{"formula": "Al3MoO6", "sg": "R32", "case": "(01-15) surface", "xc": "r2SCAN+U", "surface energy [J/m²]": 1.99}
{"formula": "TiV2Ru2", "sg": "#139", "case": "(1 0 5) face", "xc": "r2SCAN", "surface energy [J/m²]": 2.74}
{"formula": "NaAg3HfTe4", "sg": "#215", "case": "(3 1 1) face", "xc": "r2SCAN", "remark": "perhaps lowered by a distortion", "surface energy [J/m²]": 0.36}
{"formula": "WC-type niobium nitride", "sg": "#187", "case": "(10-11) face", "xc": "PBEsol", "surface energy [J/m²]": 3.11}